Simulation summary

compound	space group	theory	result
TlSc2I6	C2/m	r²SCAN+rVV10	convex hull distance ΔE_hull 70 meV/atom; cohesion energy 3.37 eV atom⁻¹; ρ 4.85 g cm⁻³; formation energy per atom including spin-orbit coupling -1.174 eV atom⁻¹
Mn-Au-Ga compound MnAu₆Ga	C2/m	r2SCAN	occupation n_3d per Mn atom 5.4; band center ε_3d − EF of occupied Mn states -3.63 eV; occupation n_5d per Au atom 9.7; band center ε_5d − EF of occupied Au states -4.75 eV; occupation n_4s per Ga atom 1.5; band center ε_4s − EF of occupied Ga states -6.57 eV
lanthanum yttrium scandium sulfide (La₂YScS₄)	P2/m	r2SCAN	intensity reflection coefficient at 450 nm 20 %; intensity reflection coefficient at 550 nm 44 %; intensity reflection coefficient at 633 nm 69 %; intensity reflection coefficient at 650 nm 73 %
Ta8Tc	I4/mmm	r2SCAN	Ta 5d partial density of states at the Fermi level per eV per Ta atom 0.81; Tc 4d partial density of states at the Fermi level per eV per Tc atom 0.37
FeScAs₂O₈	I4̄m2	r²SCAN+U	energy separation to the next valence band of the same spin 0.03 eV
AgSeCl₄	C2/c	r²SCAN+rVV10	density of states effective mass of holes 3.5 mₑ; hole effective density of states (Nv) at 300 K 1.6e+20 cm^-3; energy separation to the next valence band of the same spin 0.52 eV
Mg3In4Sn4	C2/m	r2SCAN	interband contribution to ε2 at 0.5 eV 189; interband contribution to ε2 at 0.75 eV 109; interband contribution to ε2 at 1 eV 69; interband contribution to ε2 at 1.25 eV 43; interband contribution to ε2 at 1.5 eV 28; interband contribution to ε2 at 2 eV 16
nickel rhodium phosphide (NiRhP₆)	C2/m	r2SCAN	ħω_p 2.22 eV; rms band velocity at the Fermi level 2.75 ×10⁵ m/s; electrical resistivity times electron MFP 29.1 ×10⁻¹⁶ Ω m²; lowest Drude plasma frequency 1.81 eV; largest principal value of ωp 2.46 eV; ρλ along the most favorable axis 23.0 ×10⁻¹⁶ Ω m²
BiCaS₂Cl	C2/m	HSE06	computed minimum direct band gap 3.07 eV; computed band gap with SOC 2.31 eV; computed smallest same-k valence-to-conduction gap with SOC 2.45 eV
yttrium aluminum telluride (Y₇Al₂Te₂)	Imm2	r2SCAN	computed energy gap 0.00 eV
Y-Ag-In compound Y₂Ag₂In₃	C2/m	r2SCAN	principal EFG component Vzz at the Y site 1.70 ×10²¹ V/m²; ηQ(Y) 0.09; principal EFG component Vzz at the Ag site 3.62 ×10²¹ V/m²; ηQ(Ag) 0.93
neodymium ruthenium silicide (NdRu₂Si₂)	I4/mmm	r2SCAN	principal EFG component Vzz at the Ru site 5.89 ×10²¹ V/m²; ηQ(Ru) 0.00; size of the Ru NMR quadrupolar coupling CQ 65.6 MHz; position of the highest-frequency peak in the ruthenium NQR spectrum 19.7 MHz; principal EFG component Vzz at the Si site 2.98 ×10²¹ V/m²; ηQ(Si) 0.00
BiAgTeO₆	P3̄1c	r2SCAN	DOS at EF 0.10 per eV per atom
strontium iron molybdenum oxide (Sr₃Fe₂MoO₉)	P3̄m1	r²SCAN+U	electron density-of-states effective mass 3.3 mₑ; electron effective density of states (Nc) at 300 K 1.5e+20 cm^-3; splitting between the lowest CB and the next like-spin CB 0.05 eV; hole effective mass mp* 1.1 mₑ; density of states effective mass of holes 3.4 mₑ; hole effective density of states (Nv) at 300 K 1.6e+20 cm^-3
C8H10CuN8O6	P-1	r²SCAN+rVV10	μ_0M_s 0.036 T
Rb4PoO	Cmcm	r²SCAN+rVV10	mh* (∥ c) 4.3 mₑ; mh* along a 15 mₑ; hole effective mass along the b axis 31 mₑ